Computed values

At the harmonic transition-state theory on rev-vdW-DF2 level, the reaction HI* → H* + I* on Ru(0001) precovered with 2.9 tmm per nm² (1.02 nm² cell, tmm: trimethylenemethane) (remark: this method missed its lab check on clean surfaces' barriers; any barrier to entering the layer is left out) shows a log10 of the reaction probability per collision from the gas (300 °C, if the layer doesn't block it) of -2.3. At the harmonic transition-state theory on r²SCAN+rVV10//rev-vdW-DF2 level, the surface reaction RhH(CO)4_ads → Rh(CO)4_ads + H_ads on single-crystal Rh(111) (remark: the same calculation in rev-vdW-DF2 missed its lab check on barriers; it probably has a faster way to split; the slab's lower magnetic state isn't used) shows a log10 of the reaction probability per collision from the gas (300 °C) of 0.0. At the harmonic transition-state theory on RPBE//rev-vdW-DF2 level, Mo(acac)3* → Mo(acac)2* + acac* on Si-precovered Mo(110) (11.4 Si/nm²) (1.75 nm² cell, acac: acetylacetonate) (remark: the barrier may be far too high, as the path may not begin at the reactant's lowest pose; the path may rise further; only an estimate, as no saddle converged; may be too fast, as any rise to the separated fragments isn't counted) shows a log10 of the reaction probability per collision from the gas (300 °C) of -25.4.